{"formula": "MgRu2Sn2", "sg": "P4/mbm", "case": "ruthenium-99 Mössbauer spectra", "xc": "DFT (r2SCAN)", "isomer shift against Ru metal (Ru) [mm/s]": -0.65, "quadrupole coupling (Ru) [mm/s]": -0.18, "field gradient Vzz (Ru) [×10²¹ V/m²]": -2.35, "field gradient's asymmetry (Ru)": 0.66}
{"formula": "RuPt5", "sg": "P4/mmm", "case": "99Ru Mössbauer spectrum", "xc": "DFT (r2SCAN)", "isomer shift against Ru metal (Ru) [mm/s]": -0.24, "quadrupole coupling (Ru) [mm/s]": -0.11, "field gradient Vzz (Ru) [×10²¹ V/m²]": -1.45, "field gradient's asymmetry (Ru)": 0.00}
{"formula": "LaRuZn11", "sg": "C2/m", "case": "99Ru Mössbauer spectrum", "xc": "DFT (r2SCAN)", "isomer shift against Ru metal (Ru) [mm/s]": -0.44, "quadrupole coupling (Ru) [mm/s]": 0.16, "field gradient Vzz (Ru) [×10²¹ V/m²]": 2.12, "field gradient's asymmetry (Ru)": 0.12}
{"formula": "CaLa2RuC4", "sg": "C2/m", "case": "ruthenium-99 Mössbauer spectra", "xc": "DFT (r2SCAN)", "isomer shift against Ru metal (Ru) [mm/s]": -0.06, "quadrupole coupling (Ru) [mm/s]": -1.83, "field gradient Vzz (Ru) [×10²¹ V/m²]": -23.6, "field gradient's asymmetry (Ru)": 0.16}
{"formula": "SrRu4Ge6", "sg": "I-42m", "case": "ruthenium-99 Mössbauer spectra", "xc": "DFT (r2SCAN)", "isomer shift against Ru metal (Ru) [mm/s]": -0.36, "quadrupole coupling (Ru) [mm/s]": 0.45, "field gradient Vzz (Ru) [×10²¹ V/m²]": 5.84, "field gradient's asymmetry (Ru)": 0.50}
{"formula": "La2Ru2Sn2N", "sg": "C2/m", "case": "ruthenium-99 Mössbauer spectra", "xc": "DFT (r2SCAN)", "isomer shift against Ru metal (Ru) [mm/s]": -0.33, "quadrupole coupling (Ru) [mm/s]": 0.15, "field gradient Vzz (Ru) [×10²¹ V/m²]": 1.99, "field gradient's asymmetry (Ru)": 0.21}
{"formula": "CaRuO3", "sg": "Cmcm", "case": "ruthenium-99 Mössbauer spectra", "xc": "DFT (r2SCAN)", "isomer shift against Ru metal (Ru) [mm/s]": -0.22, "quadrupole coupling (Ru) [mm/s]": 1.00, "field gradient Vzz (Ru) [×10²¹ V/m²]": 12.9, "field gradient's asymmetry (Ru)": 0.05}
{"formula": "double perovskite Sr2TbRuO6", "case": "ruthenium-99 Mössbauer spectra", "xc": "DFT (r2SCAN)", "isomer shift against Ru metal (Ru) [mm/s]": 0.08, "quadrupole coupling (Ru) [mm/s]": 0.04, "field gradient Vzz (Ru) [×10²¹ V/m²]": 0.56, "field gradient's asymmetry (Ru)": 0.84}
{"formula": "Sc7Ru2Se2", "sg": "Imm2", "case": "99Ru Mössbauer spectrum", "xc": "DFT (r2SCAN)", "isomer shift against Ru metal (Ru) [mm/s]": 0.27, "quadrupole coupling (Ru) [mm/s]": -0.97, "field gradient Vzz (Ru) [×10²¹ V/m²]": -12.5, "field gradient's asymmetry (Ru)": 0.50}
{"formula": "Ru2MnGe", "sg": "P4/mmm", "case": "ruthenium-99 Mössbauer spectra", "xc": "DFT (r2SCAN)", "isomer shift against Ru metal (Ru) [mm/s]": -0.43, "quadrupole coupling (Ru) [mm/s]": 0.19, "field gradient Vzz (Ru) [×10²¹ V/m²]": 2.42, "field gradient's asymmetry (Ru)": 0.43}
{"formula": "AuRuF6", "sg": "C2/m", "case": "ruthenium-99 Mössbauer spectra", "xc": "r²SCAN+rVV10", "isomer shift against Ru metal (Ru) [mm/s]": -0.05, "quadrupole coupling (Ru) [mm/s]": 0.60, "field gradient Vzz (Ru) [×10²¹ V/m²]": 7.73, "field gradient's asymmetry (Ru)": 0.36}
{"formula": "ScCoRuAl", "sg": "F-43m", "case": "ruthenium-99 Mössbauer spectra", "xc": "DFT (r2SCAN)", "isomer shift against Ru metal (Ru) [mm/s]": -0.23, "quadrupole coupling (Ru) [mm/s]": -0.04, "field gradient Vzz (Ru) [×10²¹ V/m²]": -0.53, "field gradient's asymmetry (Ru)": 0.00}
{"formula": "Ru2ZnAl3", "sg": "P4/mmm", "case": "ruthenium-99 Mössbauer spectra", "xc": "DFT (r2SCAN)", "isomer shift against Ru metal (Ru) [mm/s]": -0.44, "quadrupole coupling (Ru) [mm/s]": 0.03}
{"formula": "Mg2RuZn6", "sg": "C2/m", "case": "99Ru Mössbauer spectrum", "xc": "DFT (r2SCAN)", "isomer shift against Ru metal (Ru) [mm/s]": -0.43, "quadrupole coupling (Ru) [mm/s]": -0.24, "field gradient Vzz (Ru) [×10²¹ V/m²]": -3.04, "field gradient's asymmetry (Ru)": 0.32}
{"formula": "InRu2O6", "sg": "P-3m1", "case": "ruthenium-99 Mössbauer spectra", "xc": "DFT (r2SCAN)", "isomer shift against Ru metal (Ru) [mm/s]": -0.10, "quadrupole coupling (Ru) [mm/s]": 0.61, "field gradient Vzz (Ru) [×10²¹ V/m²]": 7.91, "field gradient's asymmetry (Ru)": 0.54}
{"formula": "Y3Ru2Ge4", "sg": "C2/m", "case": "ruthenium-99 Mössbauer spectra", "xc": "DFT (r2SCAN)", "isomer shift against Ru metal (Ru) [mm/s]": -0.40, "quadrupole coupling (Ru) [mm/s]": 0.36, "field gradient Vzz (Ru) [×10²¹ V/m²]": 4.62, "field gradient's asymmetry (Ru)": 0.28}
{"formula": "SrLaNiRuO6", "sg": "Pc", "case": "ruthenium-99 Mössbauer spectra", "xc": "DFT (r2SCAN)", "isomer shift against Ru metal (Ru) [mm/s]": 0.02, "quadrupole coupling (Ru) [mm/s]": 0.06, "field gradient Vzz (Ru) [×10²¹ V/m²]": 0.76, "field gradient's asymmetry (Ru)": 0.96}
{"formula": "Ni2RuRh3", "sg": "Fddd", "case": "99Ru Mössbauer spectrum", "xc": "DFT (r2SCAN)", "isomer shift against Ru metal (Ru) [mm/s]": -0.01, "quadrupole coupling (Ru) [mm/s]": -0.02, "field gradient Vzz (Ru) [×10²¹ V/m²]": -0.24, "field gradient's asymmetry (Ru)": 0.71}
{"formula": "GdRuGa3", "sg": "Pm-3m", "case": "ruthenium-99 Mössbauer spectra", "xc": "DFT (r2SCAN)", "isomer shift against Ru metal (Ru) [mm/s]": -0.42, "quadrupole coupling (Ru) [mm/s]": 0.21, "field gradient Vzz (Ru) [×10²¹ V/m²]": 2.74}
{"formula": "La8RuGa2", "sg": "C2/m", "case": "ruthenium-99 Mössbauer spectra", "xc": "DFT (r2SCAN)", "isomer shift against Ru metal (Ru) [mm/s]": 0.15, "quadrupole coupling (Ru) [mm/s]": 0.69, "field gradient Vzz (Ru) [×10²¹ V/m²]": 8.84, "field gradient's asymmetry (Ru)": 0.31}
{"formula": "ScRu2In", "sg": "P4/mmm", "case": "ruthenium-99 Mössbauer spectra", "xc": "DFT (r2SCAN)", "isomer shift against Ru metal (Ru) [mm/s]": -0.48, "quadrupole coupling (Ru) [mm/s]": -0.21, "field gradient Vzz (Ru) [×10²¹ V/m²]": -2.68, "field gradient's asymmetry (Ru)": 0.27}
{"formula": "CaRuSi3", "sg": "I4mm", "case": "ruthenium-99 Mössbauer spectra", "xc": "DFT (r2SCAN)", "isomer shift against Ru metal (Ru) [mm/s]": -0.11, "quadrupole coupling (Ru) [mm/s]": -0.28, "field gradient Vzz (Ru) [×10²¹ V/m²]": -3.56, "field gradient's asymmetry (Ru)": 0.00}
{"formula": "V6W3Ru", "sg": "P21/m", "case": "99Ru Mössbauer spectrum", "xc": "DFT (r2SCAN)", "isomer shift against Ru metal (Ru) [mm/s]": 0.17, "quadrupole coupling (Ru) [mm/s]": -0.17, "field gradient Vzz (Ru) [×10²¹ V/m²]": -2.17, "field gradient's asymmetry (Ru)": 0.30}
{"formula": "Sc3Ru2Cu", "sg": "P4/mmm", "case": "ruthenium-99 Mössbauer spectra", "xc": "DFT (r2SCAN)", "isomer shift against Ru metal (Ru) [mm/s]": -0.10, "quadrupole coupling (Ru) [mm/s]": 0.18, "field gradient Vzz (Ru) [×10²¹ V/m²]": 2.34, "field gradient's asymmetry (Ru)": 0.00}